Computed values

wurtzite GaN [#186], O substitutional on N paired with a Ga vacancy, charge 0, spin 1, about Cs symmetry, nucleus: Ga with 4 N at 1.92 to 1.95 Å, 1.92 Å from the atom with the most spin, mean of 2 alike, the higher in isotropic coupling's size of 2 such by DFT-HSE06 (remark: the ground state is unsure) -> nuclear quadrupole coupling constant (NQCC) of gallium-69 11.2 MHz, electric field gradient asymmetry parameter 0.24, atomic spin population (Voronoi partitioning) -0.005 electrons, s-orbital spin population in the atom's PAW sphere -0.006 electrons, integrated p spin density inside the atomic PAW sphere -0.011 electrons, d-projected spin magnetization within the atom's PAW sphere 0.009 electrons
4H-SiC [#186], F substitutional on C, 4H polytype, charge 0, spin 1/2, on the quasi-cubic site of C, about Cs symmetry, nucleus: Si with 4 C at 1.88 to 1.89 Å, 4.93 Å from the atom with the most spin, mean of 2 alike by DFT-HSE06 (remark: the isotropic part lacks core polarization) -> ²⁹Si A-tensor principal component of least magnitude -20.0 MHz, ²⁹Si A-tensor principal component of second-largest magnitude -20.1 MHz, ²⁹Si principal hyperfine coupling constant of largest magnitude -23.7 MHz
clean GaAs(001)(2×4)-β2, reaction AsH3(g) → AsH2* + H* (dissociative adsorption) at the two atoms of one dimer (bare As and bare As), at a top dimer, A_cell = 2.55 nm² by rev-vdW-DF2//r2SCAN+rVV10 (remark: not checked against measurements; the adsorbed state is at another site) -> precursor-state adsorption energy before reaction (negative = bound) -0.52 eV
Cu-Al compound CuAl2 [#140], Ar interstitial defect, most favorable site, Ar coordination: 8 Al + 4 Cu, host Al off-lattice by DFT-r2SCAN -> Ar LVM energy (lowest of 3 modes, fixed host) 12 meV, ħω_2 of Ar in the frozen host (ω1 ≤ ω2 ≤ ω3) 27 meV, highest vibrational mode energy ħω of Ar (host atoms fixed) 27 meV
substrate-free ultrathin film of anatase-type TiO2 (parent space group I41/amd, (112) orientation, 6 cation layers), exchange of one O for 2 Cl on both faces, 1 per face per 29 Å² cell by r2SCAN+rVV10 (remark: not checked against measurements) -> distance between cation planes 1 and 2, counting inward from the surface (average of top and bottom faces) 2.299 angstrom, distance between cation planes 2 and 3, counting inward from the surface (average of top and bottom faces) 2.337 angstrom, distance between cation planes 3 and 4, counting inward from the surface (average of top and bottom faces) 2.328 angstrom
gas-phase dissociative electron attachment e⁻ + CH2(SiMe3)2 → (CH3)3SiCHSi(CH3)3⁻ + H, parent molecule: bis(trimethylsilyl)methane by CCSD(T)//ωB97X-D3(BJ) (remark: not checked against measurements) -> Eth (thermochemical, 0 K) 2.58 eV
single Au adatom on bare α-quartz SiO2(0001), closed by siloxane bridges by transition-state theory on HSE06//r2SCAN+rVV10 (remark: the same calculation in r2SCAN+rVV10 missed its lab check on barriers; the prefactor is assumed, and may be tenfold off; only a scale, as the barrier is under 3 kT) -> surface-diffusion hop rate per path, lowest-barrier direction, 25 °C 6.2e+12 s⁻¹, surface-diffusion hop rate per path, lowest-barrier direction, 100 °C 7.8e+12 s⁻¹, surface-diffusion hop rate per path, lowest-barrier direction, 250 °C 1.1e+13 s⁻¹, surface-diffusion hop rate per path, lowest-barrier direction, 400 °C 1.4e+13 s⁻¹
amorphous In-Ga-Zn oxide (In:Ga:Zn = 1:3:6), O atom (bonded to 3 Zn; 3.12 Å from the defect) at an O vacancy holding one H (charge +1; as H on metal; the missing O was bonded to 2 Ga and 2 Zn; nearest metals Ga at 1.9 Å, Zn at 2.1 Å, Zn at 2.5 Å, Ga at 3.0 Å and Zn at 3.1 Å) by LAK on r2SCAN geometries (remark: such values missed their lab check; a learned potential made the glass) -> ¹⁷O QCC (C_Q) 4.37 MHz
reaction Ru(EtCp)(dmpd)* → Ru(cyclo[C(CHCH3)CHCHCHCH])(dmpd)* + H* on Ru(0001), dmpd: 2,4-dimethylpentadienyl by RPBE//rev-vdW-DF2 (remark: an adsorbed state has a lower form, perhaps behind a barrier; the reactant is unbound in this method, so this means little) -> energy barrier for the surface reaction from the adsorbed initial state 0.55 eV
surface reaction RuCl2(CO)3(ads) + SiH3(ads) → RuCl(CO)3(ads) + SiH3Cl(ads) on the Ru/Si-terminated (110) surface of CsCl-type RuSi by harmonic transition-state theory on optB88-vdW//rev-vdW-DF2 (remark: the same calculation in rev-vdW-DF2 missed its lab check on barriers; a lower path, on which other bonds change too, may exist; a much lower path may exist) -> log10 of the forward rate constant in s⁻¹ at 200 °C, per site at unit coverages -3.9, log10 of the forward rate constant in s⁻¹ at 300 °C, per site at unit coverages -1.0, log10 of the forward rate constant in s⁻¹ at 400 °C, per site at unit coverages 1.0, log10(k_rev/s⁻¹) at 300 °C, per site at unit coverages -4.8
gaseous NiO⁻, anion of: nickel monoxide by ωB97M-V//ωB97X-D3(BJ) (remark: a ground state's spin is unsure) -> ground-state multiplicity 4
amorphous InGaZnO4 (cooled at 270 K/ps), Ga atom (with a share of the trapped electrons; neighbours O at 1.84, 1.84 and 1.86 Å; nearest metal In at 2.57 Å; 3.54 Å from the defect) at interstitial H (charge -1; as a hydroxyl; nearest metals Zn at 2.6 Å, Zn at 2.7 Å, Zn at 2.8 Å, In at 2.9 Å and In at 3.3 Å) by DFT-r2SCAN (remark: such values missed their lab check; a learned potential made the glass; metals trap two of the electrons, and in HSE06 such forms are almost never as stable as charge +1; includes a lasting rearrangement of the glass) -> C_Q(⁷¹Ga) 9.5 MHz, quadrupolar asymmetry parameter ηQ 0.44